Calculated properties

Q: What does PBEsol give for ordered Sn0.125Ge0.6875Si0.1875 [Pm]?
A: The calculated electronic gap between occupied and empty levels is 0.000 eV.

Q: What does HSE06 give for the point defect Pt_Ti in beta-Ti3Au [Pm-3n] (on 1 of 24 sublattice sites)?
A: The average DOS within approximately ±0.4 eV of the Fermi level is 0.549 states/eV per atom.

Q: What does PBEsol give for In substituting for Ga (site 1 of 3) in Ga6AlP7 [I-4m2] (16.7% In)?
A: The calculated largest gap near EF is 1.283 eV and the calculated electronic gap between occupied and empty levels is 1.283 eV.

Task: estimate the PBEsol result for the neutral point defect Rh_i in lithium rhodium selenide LiRhSe2 [P-3m1] (36 atoms per supercell) (remark: doubtful).
Answer: k at 193 nm 1.700